DFT results

According to r²SCAN, BaMg2BiSb [Pnma] has a G-modulus of 20 GPa and a Young's modulus of 51 GPa. According to r2SCAN+rVV10, Sc2HfS5 [C2/m] (temperature: 300) has a c-axis phonon thermal conductivity κph at T = 300 K (Boltzmann transport equation, r²SCAN meta-GGA) of 5.65 W/(m K). At the r2SCAN+rVV10 level, Au4 Se4 Si1 [I-42m] (temperature: 300) shows a lattice thermal conductivity along the most conductive direction at 300 K (BTE, r2SCAN) of 1.51 W/(m K), a κL (avg., isotopically pure, 300 K, r2SCAN-BTE) of 1.27 W/(m K), a 4-phonon to total scattering rate ratio for heat-carrying modes (phonon BTE, r2SCAN, 300 K) of 24.6 %, a phonon mean-free-path at a normalised accumulated thermal conductivity of 0.5 at 300 K (Peierls–Boltzmann equation, r²SCAN) of 26.7 nm, an aa component of the lattice thermal conductivity tensor at 300 K (BTE with r2SCAN force constants) of 1.51 W/(m K) and a lattice thermal conductivity along the b axis at 300 K (BTE, r2SCAN) of 1.51 W/(m K). At the r²SCAN level, CoZn2Al6 [I4/mmm] (spin-orbit: if heavy) shows a ρ(300 K) for 8 nm × 8 nm wire (r2SCAN, SOC-corrected where applicable) of 20.8 μΩ·cm. According to r²SCAN, Hf4 O16 Sn3 Ti1 [P2] has an incompressibility of 196 GPa. At the rev-vdW-DF2 level, 3R-tantalum(IV) sulfide shows a magnetic moment of 0.00 Bohr magnetons per atom. According to r²SCAN, Ag3 Al3 Zn5 [P3m1] has a current spin polarisation (positive for majority spin) of 0.00 %, a minimum plasma energy ħω_p over all directions of 6.02 eV, a highest Drude plasma frequency along any direction of 6.78 eV, a ρλ figure of merit of 12.6 10⁻¹⁶ Ω m², a best-axis ρλ product of 12.0 10⁻¹⁶ Ω m² and a highest ρλ among the transport axes of 14.1 10⁻¹⁶ Ω m². According to r²SCAN, Be1 Ru1 Si1 [I4mm] has a volumetric mass density of 6.88 g/cm³, an energy relative to the most stable decomposition products of 55 meV atom⁻¹, a cohesive energy Ec of 5.51 eV per atom and a DOS at EF of 0.01 per eV per atom. At the r2SCAN+rVV10 level, a C15 TaCr2(100) slab (no spin) shows a surface formation energy of 3.97 J m-2. According to r²SCAN, Ru2 Sc1 Ta1 [Fm-3m] has an E_form of -0.68 eV per atom. At the BSE on r2SCAN level, Bi1 F6 N1 O2 [Cmmm] shows a linear dichroism at the O 1s absorption edge of 11.50 Mb and a redshift of the first oxygen K-edge peak from the conduction band onset by the Bethe-Salpeter equation of 7.2 eV. At the r2SCAN+U level, B4 Fe1 O7 [Cmcm] shows a volumetric mass density of 3.79 g/cm³ and an energy relative to the most stable decomposition products of 7 meV atom⁻¹. At the r²SCAN level, gamma-BiBO [P2_1/c] shows a G-modulus of 112 GPa and a Young's modulus of 263 GPa. At the HSEsol level, magnesium ditelluride [Pbca] shows a computed Eg of 1.63 eV. At the r²SCAN level, B24 C4 Mg1 Yb1 [Imm2] (temperature: 300) shows a lattice thermal conductivity along the most conductive direction at 300 K (BTE, r2SCAN) of 37.65 W/(m K), a κL (avg., isotopically pure, 300 K, r2SCAN-BTE) of 35.03 W/(m K), a 4-phonon to total scattering rate ratio for heat-carrying modes (phonon BTE, r2SCAN, 300 K) of 2.5 %, a phonon mean-free-path at a normalised accumulated thermal conductivity of 0.5 at 300 K (Peierls–Boltzmann equation, r²SCAN) of 77.9 nm, an aa component of the lattice thermal conductivity tensor at 300 K (BTE with r2SCAN force constants) of 35.18 W/(m K) and a lattice thermal conductivity along the b axis at 300 K (BTE, r2SCAN) of 17.69 W/(m K). According to r²SCAN, Ti3TcO [P4/mmm] has an incompressibility of 202 GPa. At the r2SCANh level, Al2 As1 Ga2 Sb3 [C2] shows an average volume per atom of 27.2 Å3/atom. At the r2SCAN+U level, perovskite CaMoO3 shows a computed Kane energy at the minimum direct band gap of 0.00 eV, a computed optical absorption edge minus bandgap of 0.22 eV, a birefringence at a wavelength of 589 nm of 0.364 and an index of refraction at 589 nm of 1.51. At the r2SCAN, from the elastic constants level, rhombohedral perovskite lanthanum aluminum oxide shows a polycrystalline P-wave velocity VP of 7.31 km s⁻¹, a shear-wave speed in the polycrystal of 4.12 km s⁻¹ and an elastic Debye temperature of 604 K. At the r²SCAN level, Hg1 Mg17 Si9 [P31m] shows an average volume per atom of 21.2 Å3/atom. According to r2SCAN+rVV10, a Nb1 S4 Ti1(100) slab [C2/m] has a surface formation energy of 0.20 J m-2. At the r2SCAN+rVV10 level, Ag7 Cu1 Mg8 Sb8 [F-43m] shows a G-modulus of 25 GPa and a Young's modulus of 66 GPa. At the r²SCAN level, Li2 O24 Pd1 Sc4 Si8 [P-1] shows an E_form of -3.04 eV per atom. According to r2SCAN+rVV10, Mg4Pd3CuGeSb3 [R3m] has a computed Eg of 0.00 eV. At the r²SCAN level, Hf19N18 [R-3] shows an average volume per atom of 11.9 Å3/atom. According to r2SCAN with independent particles and HSE06's gap, at 589 nm, F1 K5 O27 V10 [Pm] (gap: HSE06, wavelength: 589, thickness: 500) has a refractive index n at 589 nm (below the direct band gap) of 2.10 and a birefringence at 589 nm (if below the direct band gap) of 0.145. At the PBEsol level, Cd2 P3 Y1 Zn1 [P6_3/mmc] shows an E_form of -0.55 eV per atom. According to r2SCAN+U, C2 Mn1 O6 Sr1 [R32] has a volumetric mass density of 3.56 g/cm³ and an energy relative to the most stable decomposition products of 39 meV atom⁻¹. At the Boltzmann equation in PET-OMat, on a structure that the potential relaxed and DFT didn't level, Bi1 Ge1 Mn1 O5 [Pbam] (temperature: 300) shows a phonon ⟨Γ/ω⟩ at 300 K (MLIP, BTE) of 11.46 %. At the r2SCAN+rVV10 level, a Pt1 S1 Se1(11-20) slab [P3m1] shows a surface formation energy of 1.38 J m-2. According to a constant relaxation time in r2SCAN with spin-orbit coupling, Cs1 Cu1 P1 Se3 [P2_1/c] (temperature: 300, doping: 20) has an n-type Seebeck coefficient S (CRTA, n = 10²⁰ cm⁻³, T = 300 K) of -146 μV/K and a p-type Seebeck coefficient S (CRTA, p = 10²⁰ cm⁻³, T = 300 K) of 201 μV/K. According to r2SCAN+U, Ba2 O6 Ta1 V1 [I4/mmm] has a magnetic moment of 0.00 Bohr magnetons per atom.